1. KSH [P21/m]: DFT (r2SCAN) low-frequency dielectric constant 5.8